Simulation summary

* Al(100) slab, initially bare, with N surface coverage of 18.9 atoms per square nanometre, simulation cell with a 1.27 nm² cross-section parallel to the surface: r²SCAN+rVV10 (remark: a rebuilt layer, which a real surface needn't reach; from a provisional projection) mean Al–Al back-bond ICOHP before modification (intact bonds, lifted surface Al bonded to 4 added N) -1.78 eV, mean ICOHP of unbroken backbonds to Al after surface modification (lifted surface Al bound to 4 of the added N atoms) -0.64 eV
* surface obtained by adsorbing 14.4 HCl per nm² on bare a-Al2O3, simulation cell with a 1.11 nm² cross-section parallel to the surface: r²SCAN+rVV10 (remark: a rebuilt layer, which a real surface needn't reach; from a provisional projection; one patch of a glass that a learned potential made) ⟨ICOHP⟩ of intact O–Al back bonds, before modification, surface O sites taking up 1 added H -6.19 eV, average O-Al back-bond ICOHP after surface modification (unbroken bonds, surface O with 1 added H) -5.47 eV